[r2SCAN+rVV10] C10H10CuN4O6 (space group #14): Nv at 300 K = 9.9e+20 per cm³, energy offset ΔE to the next same-spin valence band = 0.00 eV, energy separation between the spin-up and spin-down valence-band maxima = 0.19 eV